{"compound": "FeH6Sr2 (111) surface", "space_group": "Fm-3m, #225", "system": "thickness t = 8.6 Å", "method": "PBE", "remark": "doubtful", "electron affinity [eV]": 1.3}
{"compound": "niccolite (nickel arsenide)", "system": "neutral nickel monovacancy, supercell of 32 atoms", "method": "PBEsol", "density of states within about 0.4 eV of the Fermi level [states/eV per atom]": 0.561}